First-principles data

dissociation of adsorbed CH3CHCH2 into adsorbed CH3CHCH and an adsorbed H atom on Si-terminated PtSi(011) (axes b < a < c); rev-vdW-DF2 (remark: not checked against measurements); surface reaction energy ΔE, each adsorbate in its own cell 0.25 eV
amorphous SiO2 with 4.1×10¹⁴ OH/cm², reaction Ru(chd)(CO)3 → Ru(chd)(CO)2* + CO (Ru(chd)(CO)3 = tricarbonyl(1,3-cyclohexadiene)ruthenium) at a full inhibitor layer of (dimethylamino)trimethylsilane (bound by SiMe3(NMe2) + H* → SiC3H9* + C2H7N; 2.8 per nm²), less one molecule per cell,, slab cell with a surface area of 1.45 nm²; HSE06-D3(BJ)//r2SCAN+rVV10 (remark: not checked against measurements; a product has no bond to the surface, and might desorb; one patch of a glass that a learned potential made; the slab has a lower form); reaction energy with the products still adsorbed, referenced to the separated reactants 0.82 eV; reaction energy to the fully separated products, referenced to the separated reactants 1.04 eV
AlCl3 on a free-standing WSe2 monolayer, molecularly adsorbed at 0.66 per nm²; rev-vdW-DF2//r2SCAN+rVV10 (remark: not checked against measurements); Ead referenced to 0.5 Al2Cl6 -0.06 eV
Pd at the Σ9 (114)[1-10] symmetric tilt grain boundary in bcc Mo, substituting for Mo 2.1 Å from the boundary plane, one solute atom per 0.84 nm²; r2SCAN (remark: this method missed its lab check); impurity segregation energy with respect to the substitutional position in bulk Mo (negative = attractive) -0.69 eV
gaseous CF3CH2CHF2⁺, doublet, cation of: 1,1,1,3,3-pentafluoropropane; ωB97X-D3(BJ) (remark: the ion is at best metastable); zero-point energy 1.714 eV
amorphous InGaZnO4 (cooled at 270 K/ps), O atom (bonded to 1 In, 1 Ga and 1 Zn; to 1 In, 1 Ga and 2 Zn without the defect; 3.45 Å from the defect) at an O vacancy (charge 0; the missing O was bonded to 1 In, 1 Ga and 1 Zn; nearest metals Zn at 1.3 Å, Ga at 2.0 Å, In at 2.4 Å, Ga at 3.2 Å and Ga at 3.5 Å); r2SCAN (remark: not checked against measurements; a learned potential made the glass; with the core hole its sign may differ); initial-state oxygen 1s core-electron binding energy minus its mean value in the film without defects -0.38 eV; initial-state O 1s core-level binding energy shift relative to the same atom in the defect-free structure 0.37 eV
dissociation of adsorbed CH3NHCH into adsorbed CH3NHC and H on Ru(10-11); harmonic transition-state theory on rev-vdW-DF2 (remark: this method missed its lab check on barriers); log10 k_fwd (s⁻¹) at 200 °C 10.8; log10 k_fwd (s⁻¹) at 300 °C 11.3; log10 k_fwd (s⁻¹) at 400 °C 11.7; log10 of the reverse rate coefficient in s⁻¹ per surface site at 300 °C, for unit coverages of the reacting species 4.1
indium zinc oxide (amorphous, 1 In per 5 Zn), O atom (neighbours Zn at 1.93 Å (which has 4 O), Zn at 2.05 Å (4 O), In at 2.16 Å (6 O), In at 2.23 Å (6 O); 5.12 Å from the defect) at interstitial H (charge 0; as H on metal; nearest metals Zn at 1.7 Å, Zn at 1.7 Å, In at 2.8 Å, Zn at 3.0 Å and In at 3.0 Å); r2SCAN (remark: a learned potential made the glass; the structure isn't a minimum in HSE06; this form is never the stable one in HSE06); s-orbital spin population in the atom's PAW sphere 0.002 electrons; spin-up minus spin-down p occupancy of the atom's PAW sphere 0.073 electrons
OSiO(ads) → SiO(ads) + O(ads) on NiAl(110) with mixed Al/Ni termination; rev-vdW-DF2 (remark: this method missed its lab check); barrier height from the adsorbed reactant to the transition state 0.84 eV
otherwise hydrogen-terminated 4H-SiC(000-1) surface, reaction SiH2Cl* + H* → SiH2* + HCl(g) (elimination from an adsorbed fragment; the group's Cl leaves with the other site's H, and its Si atom bonds to that site) at two neighbouring top atoms (C-SiH2Cl and C-H), lateral cell size 0.98 nm²; RPBE//r2SCAN+rVV10 (remark: not checked against measurements); energy barrier 2.69 eV; transition-state energy relative to the adsorbed products 0.35 eV
polar orthorhombic (Pca21) HfO2 with In on 12.5% of the cation sites and Ta on 12.5% of the cation sites, stress-free, single Hf24In4Ta4O64 special quasirandom structure, lowest-barrier path found without constraints for polarization reversal in 32 formula units; PBEsol (remark: not checked against measurements; the saddle is unconfirmed); ferroelectric switching energy barrier 47.5 meV per formula unit
gas-phase dissociative electron attachment e⁻ + Ru(CO)2(CNMe) → Ru(CO)2 + CNMe⁻ (as loosely held pieces), CNMe: methyl isocyanide; B2GP-PLYP-D3(BJ)//ωB97X-D3(BJ) (remark: not checked against measurements); 0 K thermochemical threshold energy 2.19 eV
a free-standing (111) film of 5 cation layers cut from monoclinic (P21/c) ZrO2, 1×2 cell, bare; one-shot HSE06 on r2SCAN+rVV10 orbitals and geometries (remark: not checked against measurements); surface energy per unit area (mean of both faces) 1.2 J m-2; relative energy ΔE referenced to monoclinic P21/c bulk 383.0 meV per cation
Ir(111)-(2×2) with 0.25 ML of O in fcc sites, C atom (in C6H5CoO; bonded to O and Co, and to 3 Ir of the surface) of reacted CoCp(CO)2 (split into C6H5CoO (on Ir) and CO (on Ir)), θ = 0.98 nm⁻²; r2SCAN on r2SCAN+rVV10 geometries (remark: other products may be lower); Q_Bader of C (ground state) 0.59 e; Bader charge on core-ionised C, counting the hole's positive charge -0.14 e; ΔN_Bader of the adsorbate (core-hole state minus ground state, overestimates charge transfer) 1.11
gallium zinc oxide (amorphous, 2 Ga per 1 Zn), O atom (bonded to 3 Ga at 1.81 to 1.97 Å), quenched, defect-free, sample ID 2; r2SCAN with semicore states (remark: such values missed their lab check; a learned potential made the glass); ¹⁷O NMR quadrupolar coupling parameter C_Q 4.64 MHz
TiSi2 [Fddd], Hf_Si; PBEsol on r2SCAN geometries (remark: not checked against measurements); Hf impurity formation energy, referenced to bulk Hf and bulk Si 1.57 eV
interstitial H atom in the vicinity of the a-HfO2/a-InGaZnO4 interface, 5.8 Å into the amorphous InGaZnO4 from interface 1, bonded to 1 O at charge +1, bonded to 1 Ga + 1 In + 1 Zn at charge -1; TASK (remark: one site in one model; one charge is only metastable; the glass itself may hold the carrier; the same calculation in HSE06 missed its lab check); ε(+1/-1) − E_VBM, a-InGaZnO4 2.56 eV
a Ge dangling bond (backed by two Si and one Ge) with added H near the interface of SiO2 on relaxed Si0.75Ge0.25(001), 1.4 Å into the Si0.75Ge0.25 from interface 1; HSE06 (remark: one site in one model; shallow levels aren't counted; a lower structure may be missing); q (E_VBM ≤ EF ≤ E_CBM, Si0.75Ge0.25) 0.00 e
amorphous indium gallium zinc oxide with an atomic ratio of In:Ga:Zn = 4:1:1, O atom (neighbours Ga at 1.96 Å (which has 4 O), Zn at 2.01 Å (4 O), In at 2.05 Å (4 O); 1.81 Å from the defect) at an O vacancy (charge +2; the missing O was bonded to 3 In and 1 Ga; nearest metals Ga at 1.6 Å, In at 2.1 Å, In at 2.5 Å, In at 2.8 Å and In at 3.3 Å); r2SCAN ΔSCF (remark: not checked against measurements; a learned potential made the glass; without the cell's charged background, about 0.2 eV higher per unit of positive charge); O 1s BE shift vs. mean O BE of the defect-free film 0.31 eV
second intermediate in the aqueous cleavage of the Si-O bond of SiF3-OSi(CH3)3 (a cluster model of a silylated oxide or low-k film) by HF with H3O⁺, 3 further explicit waters, etchant at 1 mol/L, its parts already together, associative path; at this point: adduct; B3LYP-D4/C-PCM; interatomic distance r(Si-O) for the bond to the departing group 1.831 Å
amorphous indium gallium zinc oxide with an atomic ratio of In:Ga:Zn = 1:2:1, O atom (bonded to 1 In, 1 Ga and 1 Zn; 3.49 Å from the defect) at interstitial H (charge -1; as a hydroxyl; nearest metals Ga at 2.5 Å, Ga at 2.6 Å, Zn at 2.6 Å, In at 2.8 Å and Ga at 2.8 Å); HSE06 on r2SCAN geometries (remark: such values missed their lab check; a learned potential made the glass; it may ionize in a larger cell; metals trap two of the electrons, and in HSE06 such forms are almost never as stable as charge +1); ¹⁷O NMR quadrupolar coupling parameter C_Q 5.52 MHz
indium gallium oxide (amorphous, 2 In per 1 Ga), O atom (bonded to 1 In and 2 Ga at 1.83 to 2.12 Å), quenched, defect-free, sample ID 2; r2SCAN (remark: such values missed their lab check; a learned potential made the glass); ¹⁷O NMR quadrupolar coupling parameter C_Q 5.79 MHz; asymmetry ηQ of the quadrupole coupling tensor 0.43
W(C6H6) adsorbed on W(110); r2SCAN+rVV10//rev-vdW-DF2 (remark: the same calculation in rev-vdW-DF2 missed its lab check); formation energy with W(s), CH4(g) and H2(g) as reference states 6.30 eV
Ta [Im-3m], Zn on Ta's site; r2SCAN + defect scattering theory; dρ_0/dc (c → 0) 5.12 μΩ cm per at.%